Calculated properties

r²SCAN run on non-crystalline Ga-Zn oxide of metal composition Ga:Zn = 1:5, Zn atom (bonded to 4 O; 2.81 Å from the defect) at an O vacancy with one H 2.1 Å away (charge -1; as H on metal; the missing O was bonded to 1 Ga and 2 Zn; the metals nearest to the vacant site are Ga at 1.4 Å, Zn at 1.7 Å, Zn at 1.7 Å, Zn at 2.9 Å and Ga at 3.2 Å) (remark: such values missed their lab check; a learned potential made the glass; metals trap two of the electrons, and in HSE06 such forms are almost never as stable as charge +1) finished: quadrupole coupling C_Q of ⁶⁷Zn = 26.9 MHz, field-gradient asymmetry η = 0.48
DD-PBE0 on HSE06 geometries run on zinc-blende GaP, Ga-site vacancy adjacent to Si incorporated on the Ga sublattice (V_Ga–Si_Ga), charge +1, spin 3/2, about Cs symmetry, nucleus: P with 4 Ga at 2.36 to 2.37 Å, 6.7 Å from the atom with the most spin, mean of 2 alike (remark: the ground state is unsure; the isotropic part lacks core polarization) finished: isotropic ³¹P hyperfine coupling a = 11.6 MHz, axial ³¹P hyperfine coupling b (A∥ = a + 2b) = 6.32 MHz
LAK on r2SCAN geometries run on non-crystalline Ga-Zn oxide of metal composition Ga:Zn = 1:1, Ga atom (with a share of the trapped electrons; neighbours O at 1.84, 1.91 and 2.04 Å; nearest metal Zn at 2.41 Å; 4.08 Å from the defect) at interstitial H (charge -1; as a hydroxyl; nearest metals Zn at 2.2 Å, Ga at 2.5 Å, Zn at 2.5 Å, Zn at 2.7 Å and Ga at 3.0 Å) (remark: such values missed their lab check; a learned potential made the glass; metals trap two of the electrons) finished: quadrupole coupling C_Q of ⁷¹Ga = -27.5 MHz, field-gradient asymmetry η = 0.84
LAK on r2SCAN geometries run on non-crystalline Ga-Zn oxide of metal composition Ga:Zn = 5:1, Ga atom (bonded to 4 O; 3.78 Å from the defect) at interstitial H (charge -1; as H on metal; nearest metals Ga at 1.6 Å, Ga at 2.3 Å, Ga at 2.8 Å, Ga at 2.9 Å and Zn at 3.0 Å) (remark: such values missed their lab check; a learned potential made the glass; usually not the lowest form at this charge) finished: quadrupole coupling C_Q of ⁷¹Ga = -17.4 MHz
HSE run on an O vacancy with added F near the interface of Al2O3 on As-terminated In0.5Ga0.5As(001), 1.8 Å into the amorphous Al2O3 from interface 1, the upper As-terminated (001) face of In0.5Ga0.5As against Al2O3 (remark: one site in one model; not checked against measurements) finished: binding energy (positive if bound) relative to interstitial F 4.9 Å into the amorphous Al2O3 (Fermi level at the VBM of In0.5Ga0.5As) = 2.18 eV, binding energy (positive if bound) relative to interstitial F 4.9 Å into the amorphous Al2O3 (Fermi level at mid-gap of In0.5Ga0.5As) = 1.66 eV, binding energy (positive if bound) relative to interstitial F 4.9 Å into the amorphous Al2O3 (Fermi level at the CBM of In0.5Ga0.5As) = 1.19 eV
rev-vdW-DF2 run on Langmuir–Hinshelwood step RhCl(CO)2* + B* → Rh(CO)2* + BCl* on the (211) surface of Rh precovered with 10.3 B per nm², periodic surface cell of 1.07 square nanometres (remark: the surface itself rearranges) finished: Rh-Cl distance in the transition state (breaking bond) = 2.67 Å, Cl-B distance in the transition state (forming bond) = 2.43 Å, magnitude of the transition state's imaginary frequency (rigid slab) = 120 cm-1, net Bader charge on the adsorbate in the transition state = -0.33 e, zero-point correction to the forward barrier = -0.04 eV
r2SCAN+rVV10 run on GeSe2 (amorphous), reaction Ge-Se + H2S → Ge-SH + H-Se of one molecule with one Ge-Se bond, for one representative 2.39 Å Ge–Se bond, attacked Ge coordinated by 4 Se, leaving Se by 2 Ge, Ge–Se–Ge angle 80° (remark: this method missed its lab check on reaction energies; a learned potential made the glass) finished: free energy of reaction (each gas at 1 bar, 25 °C) = 0.91 eV, free energy of reaction (each gas at 1 bar, 400 °C) = 1.49 eV, free energy of reaction (each gas at 1 bar, 900 °C) = 2.22 eV
optB88-vdW//rev-vdW-DF2 run on PF3-precovered (3.7 nm⁻²), Si-terminated Mo3Si(110) with adsorbed SiH3SiH2SiH2, periodic surface cell of 1.35 square nanometres (remark: the same calculation in rev-vdW-DF2 missed its lab check on clean surfaces; an adsorbate has partly split) finished: change in adsorption energy from the clean surface (positive if weaker) = 0.61 eV
r2SCAN+rVV10 run on Al2SiO5 (amorphous), one Ne atom, lowest-energy interstitial site of one cell, centre 2.62 Å from the nearest pristine host atom, shortest contact with the host Ne···O 2.66 Å, static configuration (remark: a learned potential made the glass) finished: harmonic wavenumber of the guest with the glass held still (highest mode) = 160 cm-1, harmonic wavenumber of the guest with the glass held still (2nd highest mode) = 80 cm-1, harmonic wavenumber of the guest with the glass held still (3rd highest mode) = 50 cm-1
r2SCAN+rVV10//rev-vdW-DF2 run on atomic H on Al–Rh-terminated RhAl(110) in the presence of 2.0 adsorbed Al(CH3) per nm², periodic surface cell of 1.01 square nanometres (remark: the same calculation in rev-vdW-DF2 missed its lab check on clean surfaces) finished: formation energy (against H2(g)) = -0.62 eV, change in adsorption energy from the clean surface (positive if weaker) = -0.02 eV
rev-vdW-DF2 run on single F adatom on a free-standing 2H MoS2 monolayer with 2% in-plane biaxial compression (remark: such values missed their lab check) finished: transition level above valence band (+1/0) = 0.35 eV, transition level below conduction band (+1/0) = 1.46 eV, transition level relative to the vacuum level (+1/0) = -5.72 eV, transition level above valence band (0/-1) = 0.91 eV, transition level below conduction band (0/-1) = 0.90 eV, transition level relative to the vacuum level (0/-1) = -5.16 eV
r2SCAN+rVV10 run on initially bare Mo(211), after adsorbing 4.1 Br per nm², reaction Br(g) → Br(surface), 0.97 nm² cell (remark: this method missed its lab check; r2SCAN+rVV10's magnetism here may be an artefact) finished: mean reaction energy (from zero up to this coverage) = -4.51 eV
rev-vdW-DF2 run on adsorbate-free α-Al2O3(1-102), ordered monolayer of the amine C12H27N (R-NH2 → RNH2*, R = dodecyl), Γ = 4.11 molecules nm⁻², 1/cell (remark: this kind of calculation missed its lab check) finished: monolayer thickness (from the uncoated surface's top atom to the molecules', not counting H) = 12.2 Å
r2SCAN+rVV10 run on (101) face of alpha-cristobalite (SiO2) bearing 4.9 fluorine atoms per square nanometer, C atom (bonded to 3 H and C; C-C 1.53 Å; one of 3 alike) of intact adsorbed Hf(NEtMe)4, areal coverage of 0.61 per square nanometer finished: bond length C-H = 1.09 Å, height above the adsorbate-free surface's top heavy atom = 4.3 Å
HSE run on C in Fd-3m, Si on C's site next to interstitial C, charge +1, spin 1/2, about Cs symmetry, nucleus: Si with 4 C at 1.74 to 1.78 Å, part of the defect, 2.33 Å from the atom with the most spin finished: net spin on the atom (in its Voronoi cell) = 0.030 electrons, net p spin on the atom (in its PAW sphere) = -0.006 electrons, net d spin on the atom (in its PAW sphere) = 0.024 electrons
ωB97X-D3(BJ) run on gaseous As(NEtMe)2(OH)⁻, doublet, anion of: bis(ethylmethylamino)(hydroxy)arsine (remark: the ion is at best metastable) finished: highest Hirshfeld spin population on one ethylmethylamido ligand = 0.15, Hirshfeld spin population on the hydroxo ligand = 0.12